* bare tungsten(110), reaction MoCl5 → MoCl4* + Cl* at a full inhibitor layer of (dimethylamino)dimethyl(3,3,3-trifluoropropyl)silane (bound by SiMe2(C2H4CF3)(NMe2) → SiC6H13NF3* + CH3*; 1.3 per nm²), less one molecule per cell,, slab cell with a surface area of 1.48 nm²: optB88-vdW//r2SCAN+rVV10 (remark: not checked against measurements; a higher saddle may lie on the way; an unconfirmed saddle) transition-state energy (relative to the separated reactants) -5.67 eV, activation barrier (from the adsorbed state) 0.10 eV, shift of the transition-state energy by the inhibitor (inhibited less uninhibited surface, each at its best site) 0.33 eV
* a-HfO2 (6.7 OH/nm²), reaction O-H* + Hf(NMe2)4 → O-Hf(NMe2)3* + HNMe2 (Hf(NMe2)4 = tetrakis(dimethylamido)hafnium) at a full inhibitor layer of CF3C2H4SH (bound by CF3C2H4SH + OH* → C3H4SF3* + H2O; 3.3 per nm²), slab cell with a surface area of 1.19 nm²: rev-vdW-DF2//r2SCAN+rVV10 (remark: not checked against measurements; an unconfirmed saddle; one patch of a glass that a learned potential made) transition-state energy (relative to the separated reactants) 0.04 eV, activation barrier (from the adsorbed state) 0.73 eV, shift of the transition-state energy by the inhibitor (inhibited less uninhibited surface, each at its best site) 1.71 eV
* bare copper(111), reaction [C4H9S]* + Si(NCO)4 → NCO* + [C4H9S]Si(NCO)3 at a full inhibitor layer of butanethiol (bound by BuSH → C4H9S* + ½ H2; 6.1 per nm²), slab cell with a surface area of 1.48 nm²: r2SCAN+rVV10 (remark: not checked against measurements; a surface atom is drawn up, over an unknown barrier; an inhibitor lifts off the surface, over an unknown barrier; from a constrained structure, not a true saddle) transition-state energy (relative to the separated reactants) 4.03 eV, activation barrier (from the adsorbed state) 4.44 eV
* O-precovered Ru(0001) (θ = 0.25 ML, hcp hollows, 2×2 structure), reaction Ru(EtCp)2 → C14H17Ru* + H* (by C-H scission, on the surface's metal atoms; Ru(EtCp)2 = bis(ethylcyclopentadienyl)ruthenium) at a full inhibitor layer of butanethiol (bound by BuSH → C4H9S* + ½ H2; 5.7 per nm²), less one molecule per cell,, slab cell with a surface area of 1.76 nm²: rev-vdW-DF2//r2SCAN+rVV10 (remark: not checked against measurements; an unconfirmed saddle; the reference layer relaxed to a lower form) transition-state energy (relative to the separated reactants) 1.39 eV, activation barrier (from the adsorbed state) 1.94 eV, shift of the transition-state energy by the inhibitor (inhibited less uninhibited surface, each at its best site) 2.20 eV
* amorphous Si3N4 with 4.3 NH2 and 4.3 NH per nm², reaction N-H* + SiHCl3 → N-SiHCl2* + HCl, 1.16 nm² cell: r2SCAN+rVV10 (remark: this method missed its lab check on barriers; a lower path may exist; an adduct forms first, over the path's highest saddle; its edge-sharing tetrahedra may be unusually reactive; one patch of a glass that a learned potential made; the slab has a lower form) transition-state energy (relative to the separated reactants, after an earlier step) -0.39 eV, transition-state energy of an earlier step on adsorption (relative to the separated reactants) -0.21 eV
* methylated amorphous SiO2 (a model of SiOCH), with 2.8 Si-CH3 and 1.4 OH per nm², reaction O-H* + AlH3(NMe3) → O-AlH2(NMe3)* + H2 (AlH3(NMe3) = trihydrido(trimethylamine)aluminium) at a full inhibitor layer of (dimethylamino)trimethylsilane (bound by SiMe3(NMe2) + H* → SiC3H9* + C2H7N; 0.7 per nm²), 1.45 nm² cell: r2SCAN+rVV10 (remark: not checked against measurements; one patch of a glass that a learned potential made; the slab may have a lower form) transition-state energy (relative to the separated reactants) 0.86 eV, activation barrier (from the adsorbed state) 1.38 eV, shift of the transition-state energy by the inhibitor (inhibited less uninhibited surface, each at its best site) 1.16 eV, reaction energy (from the separated reactants to the adsorbed products) -0.17 eV, reaction energy (from the separated reactants to the separated products) -0.28 eV
* wurtzite CoO(0001) with 5.7 bridging OH per nm² (a model of native cobalt oxide), reaction O-[C6H11]* + MoO2Cl2 → O-MoOCl2(O[C6H11])* at a full inhibitor layer of 3-hexyne (bound by hexyne + H* → C6H11*; 2.8 per nm²), less one molecule per cell,, slab cell with a surface area of 1.40 nm²: HSE06-D3(BJ)//r2SCAN+rVV10 (remark: not checked against measurements; an unconfirmed saddle; its electronic state is in doubt) transition-state energy (relative to the separated reactants) 0.43 eV, activation barrier (from the adsorbed state) 2.49 eV
* TiN(111) with F adsorbed at full coverage in the would-be N positions of the next layer, reaction F* + MoOCl4 → Cl* + MoOFCl3, slab cell with a surface area of 0.93 nm²: rev-vdW-DF2//r2SCAN+rVV10 (remark: r2SCAN+rVV10 missed its lab check on barriers; a lower path may exist; a structure isn't fully relaxed; its electronic state is in doubt; other bonds change too; the path was followed in a higher electronic state; the saddle may be that of another motion) transition-state energy (relative to the separated reactants) -0.09 eV, largest barrier from a minimum on the path itself 0.32 eV
* bare Si-Co-Si-terminated CoSi2(111) surface, reaction [C5H14NSi]* + Ru(tmm)(CO)3 → [C5H14NSi]Ru(tmm)(CO)2* + CO (Ru(tmm)(CO)3 = tricarbonyl(trimethylenemethane)ruthenium) at a full inhibitor layer of (dimethylamino)trimethylsilane (bound by SiMe3(NMe2) → SiC5H14N* + H*; 2.7 per nm²), slab cell with a surface area of 1.10 nm²: r2SCAN+rVV10 (remark: not checked against measurements; from a constrained structure, not a true saddle) transition-state energy (relative to the separated reactants) 3.24 eV, activation barrier (from the adsorbed state) 3.73 eV
* bare Mo(110), reaction Hf(MeCp)2Me2 → Hf(MeCp)2Me* + Me* (Hf(MeCp)2Me2 = dimethylbis(methylcyclopentadienyl)hafnium), 1.12 nm² cell: r2SCAN+rVV10 (remark: this method missed its lab check on barriers; from a constrained structure, not a true saddle) transition-state energy (relative to the separated reactants) -1.42 eV